First-principles data

## tmm adsorbed on Al/Cu-terminated η2-CuAl(001) (axes b < c < a), tmm: trimethylenemethane
rev-vdW-DF2 results
remark: this method missed its lab check
formation energy referenced to gas-phase CH4 and H2: 2.29 eV

## O adatom on Co/Si-terminated CoSi(100) with 3.4 CO per nm² preadsorbed, simulation cell of 1.17 nm² in the surface plane
RPBE//rev-vdW-DF2 results
remark: the same calculation in rev-vdW-DF2 missed its lab check on clean surfaces
formation energy referenced to gas-phase H2O and H2: -0.18 eV
adsorption energy relative to that on the clean surface (positive = destabilized): -0.14 eV

## Al(CH3) on Al(CH3)-precovered (7.7 nm⁻²) Al/Co-terminated CoAl(110), simulation cell of 0.91 nm² in the surface plane
rev-vdW-DF2 results
remark: this method missed its lab check on clean surfaces
formation energy (reference species: Al(s), CH4(g), H2(g)): -0.03 eV
adsorption energy relative to that on the clean surface (positive = destabilized): 0.91 eV

## adsorbed Hf(HBr)NBr2 on Hf/N-terminated HfN(100)
rev-vdW-DF2 results
remark: this method missed its lab check
energy of formation from Hf(s), HBr(g), NH3(g) and H2(g): -6.07 eV